transition-state theory on optB88-vdW//r2SCAN+rVV10 (no better than guessing on published processes) predicts that the initial uptake of MoO2Cl2 after the inhibitor phenol (100 Pa; a full layer wherever it stays) on bare Mo(110) surface versus an amorphous Si₃N₄ surface with 4.3 NH₂ per nm² and 4.3 NH per nm² (precursor at 10 Pa) (remark: r2SCAN+rVV10 missed its lab check on sticking probabilities; first steps on ideal surfaces, not a film's selectivity; one patch of a glass that a learned potential made; the limits are for a further step that takes 1 s or no time; the slab has a lower form; this approach missed its lab check on selectivity; uptake on Mo(110) is rough) has a lower limit of log_10[R_uptake(Mo(110))/R_uptake(Si₃N₄)] at 250 °C of -6.4 and an upper limit of the common logarithm of the uptake rate on Mo(110) divided by that on Si₃N₄, 250 °C of 1.5.